DFT results

| Crystal | Symmetry | Case | Theory | Remark | Result |
|---|---|---|---|---|---|
| Sb3 Sc1 Se2 Te4 | - | 2D slab | HSE | doubtful | CBM depth below vacuum 3.92 eV |
| ordered ScAs₀.₂₅P₀.₇₅ | Pm3̄m, #221 | - | rSCAN | - | calculated E_gap 0.00 eV |
| ordered NiGe₀.₅Si₀.₅ | Pmn2₁, #31 | - | GGA-PBEsol | - | formation energy -0.47 eV per atom |
| Sc2InN3 | Immm | - | LDA | doubtful: it includes the strain energy of another functional's geometry | formation energy -1.73 eV per atom |
| rock-salt ZrN | Fm-3m | (001) surface, 11.5 Å film | GGA-PBE | - | density of states within about 0.2 eV of the Fermi energy 0.355 states/eV per atom |
| Ge1 O8 Si2 Sn1 | P2/m, #10 | - | SevenNet-l3i5+D3(BJ) (machine-learned potential) | - | B_0 238 GPa |
| L12 TiCo₃ (111) surface | - | 8.2 Å thick film | GGA-PBEsol | - | density of states within about 0.2 eV of the Fermi energy 1.093 states/eV per atom; spin polarisation near the Fermi level -47.56 %; largest local spin magnetic moment μ_spin 1.242 Bohr magnetons |
| 4H-Ge (101̄0) surface | P6₃/mmc, #194 | 13.9 Å layer with hydrogen surface passivation | rev-vdW-DF2 | - | VBM depth below vacuum 4.39 eV |
| Hf1 N3 Ti1 V1 (112̄0) surface | P3m1, #156 | 7.7 Å thick film | r2SCAN+rVV10 | doubtful | density of states within about 0.2 eV of the Fermi energy 0.587 states/eV per atom |
| WMoS2Se2 | Pm | - | GGA-PBE | - | hole conductivity effective mass (directional harmonic mean) 0.821 m_e |
| fct FePt (101) surface | - | 8.7 Å thick film | MACE-MPA-0 (machine-learned potential) | - | surface formation energy 1.72 J m-2 |
| Bi1 K1 Li1 Nb1 O6 | R3, #146 | - | GGA-PBE | - | calculated E_gap 0.80 eV |